According to r2SCAN+SOC, a neutral N vacancy defect (next to 2 Y and 4 Zr) in Zr3YN4 [No. 65] (32-atom cell) has a DOS near EF (about ±0.4 eV) of 0.295 states/eV per atom.
At the rMS-RPBEl level, ScIrGa [Pnma] shows a DOS near EF (about ±0.4 eV) of 0.522 states/eV per atom.
According to DFT-r2SCAN, Mn3CoSe4 [P-43m] (remark: not the ground state) has a DOS near EF (about ±0.4 eV) of 0.832 states/eV per atom, a near-EF spin polarization of -15.71 % and a largest on-site spin moment of 4.035 μB.
At the TM level, Pt substituting for Ni (site 1 of 3) in Ni5AuAgIn5 [Cm] (1 in 15) shows a DOS near EF (about ±0.4 eV) of 0.489 states/eV per atom.